LaK2C6S2 (P-3m1), spin-orbit: if heavy / r2SCAN / phonon-limited resistivity at 300 K along the best direction in r2SCAN, with any correction for spin-orbit coupling: 7.83 μΩ cm / ratio of the highest to the lowest resistivity by direction in r2SCAN, with any correction for spin-orbit coupling: 18.64 / phonon-limited resistivity at 77 K by Ziman's formula: 1.31 μΩ cm / rise of the phonon-limited resistivity with temperature at 300 K in r2SCAN, with any correction for spin-orbit coupling: 0.550 % per K / Drude lifetime of the electrons at 300 K in r2SCAN, with any correction for spin-orbit coupling: 44.4 fs / plasma energy in r2SCAN, with any correction for spin-orbit coupling: 3.10 eV
Au2BiSbTe2 (Cc) / r2SCAN+rVV10 / density: 9.76 g/cm³ / cohesive energy: 3.12 eV/atom
Al3TlAs4 (I-42m) / r2SCAN+rVV10 / volume: 24.2 Å³/atom
TiMoSi4 (Cccm) / r2SCAN / volume: 13.6 Å³/atom